{"formula": "hydroxylated (101) surface of α-cristobalite SiO₂, 4.9 OH nm⁻², all single silanols", "case": "reaction O-SiMe3* + NH3 → O-H* + SiMe3(NH2) (inhibitor's displacement; following O-H* + SiMe3(NMe2) → O-SiMe3* + HNMe2; the grafted Si is bonded to one O of the surface), surface cell area 1.63 nm²", "xc": "r2SCAN+rVV10", "TS distance between the H and O atoms that become bonded [angstrom]": 2.19, "TS distance between the Si and N atoms that become bonded [angstrom]": 1.90, "R(Si-O) in the transition-state geometry, bond broken [angstrom]": 2.27, "R(H-N) in the transition-state geometry, bond broken [angstrom]": 1.02, "lower bound on ν_imag at the transition state [1/cm]": 82}